Calculated properties

precursor complex in the gas-phase ligand metathesis of SiBr2(CH3)2 with Al(CH3)3 giving SiBr(CH3)3 and Al(CH3)2Br, spin singlet by ωB97X-D3(BJ) -> Al-Br distance (bond that the reaction forms) 2.74 Å, Al-Br Mayer bond order (bond that the reaction forms) 0.28
W(C2H5)Br4···Al(C2H5)2Br product complex formed by gas-phase ligand exchange between WBr5 and Al(C2H5)3, total electron spin 1/2 by ωB97X-D3(BJ) -> Al-Br distance (bond that the reaction forms) 2.43 Å, Al-Br Mayer bond order (bond that the reaction forms) 0.63
intermediate species in the vapor-phase ligand exchange of MoBr4 with Al(CH3)3 producing Mo(CH3)Br3 and Al(CH3)2Br, triplet, both the breaking and the forming bonds present by ωB97X-V -> Al-Br distance (bond that the reaction forms) 2.36 Å, Al-Br Mayer bond order (bond that the reaction forms) 0.73